Computed values

Cl substituting for Cu at the Σ5 (310)[001] symmetric tilt grain boundary in θ-CuAl2, one solute atom per 0.91 nm² by DFT-PBEsol (remark: not checked against measurements; the solute relaxes over 1 Å off that site) => E_seg at the most stable segregation site, relative to a substitutional site in bulk CuAl2 (negative if bound) -0.82 eV